Simulation summary

With ωB97M-V/SMD//B3LYP-D4, we obtain for the aqueous cleavage of the In-O bond of In(OH)2(H2O)-OZn(OH)(H2O)2 (a cluster model of an oxide of In, Ga, Zn or Sn, such as IGZO or ITO) by acid hydrolysis with H3O⁺ (extra explicit H2O: 3, etchant: 1 mol/L, reaction type: hydrolysis) (remark: this method missed its lab check; the change with temperature is unreliable; the metal has fewer neighbors than in many solids, so may react far more easily than its film; the metal may hold too few waters; ωB97M-V's barriers on metals are below measured ones; forms with a further bridge, which can be much lower, were left out) a ΔG‡(80 °C, largest rise from reactants or any earlier minimum) of 40.5 kJ/mol, a log10 of the pseudo-first-order Eyring rate constant per bond in s⁻¹ at 80 °C and 1 mol/L etchant of 6.9, a ΔG‡(160 °C, largest rise from reactants or any earlier minimum) of 43.1 kJ/mol and a log10 of the pseudo-first-order Eyring rate constant per bond in s⁻¹ at 160 °C and 1 mol/L etchant of 7.8.
With PBEsol on r2SCAN geometries, we obtain for lanthanum interstitial in amorphous MgSiO₃ (+3 charge state, average over supercells) (remark: not checked against measurements; a learned potential made the glass; a lower path may be missing) an energy barrier to migrate 10 Å from the most stable site of 3.53 eV.
With r2SCAN+rVV10, we obtain for the reaction Na-O + HF → Na-F + H-O of one molecule with one Na-O bond in Na₂Si₂O₅ in the amorphous state (at one 2.24 Å bond picked as typical, with the attacked Na bonded to 5 O, and the leaving O to 1 Si and 4 Na at angles of 96°, 99°, 101° and 170° to the bond, in the product) (remark: a learned potential made the glass; other bonds change too; the molecule falls apart with no barrier; the attacked bond doesn't fully break) a Bader atomic charge Q of the attacked sodium centre of 0.89 e, a Bader effective charge of the departing O atom of -1.54 e, a Bader charge of the fluorine from the molecule of -0.84 e and a Bader effective charge of the H atom that undergoes transfer of 0.66 e.
Calculations on the reaction Ni(Me-amd)2(g) + 4 AlH3(N(CH3)3)(g) → NiAl3(s) + AlH2(Me-amd)(g) + CH3NC(CH3)NCH2(g) + 4 N(CH3)3(g) + 11/2 H2(g) (Me-amd: N,N'-dimethylacetamidinate) with RPBE//rev-vdW-DF2 (remark: this method missed its lab check, putting depositions too far uphill) yield a ΔE_rxn (electronic) of -2.73 eV, a Gibbs reaction energy at 200 °C, all gases at 1 bar each of -7.01 eV, a Gibbs reaction energy at 300 °C, all gases at 1 bar each of -7.81 eV and a Gibbs reaction energy at 400 °C, all gases at 1 bar each of -8.63 eV.